Calculated properties

Formula; Space group; Functional; Result
Ba6AsSe3S2; C2/m; r2SCAN+rVV10; C46 11.6 GPa
CaMn2C2; Fddd; r2SCAN; "C11 213 GPa; C12 76.2 GPa; C13 104 GPa; C22 239 GPa; C23 42.8 GPa; C33 215 GPa"
Sr2PtAg3; Cm; r2SCAN; C46 4.4 GPa
Ag7Ga3; C2/m; r2SCAN; "C44 37.1 GPa; C55 12.3 GPa; C66 35.0 GPa; C15 11.4 GPa; C25 3.3 GPa; C35 -13.1 GPa"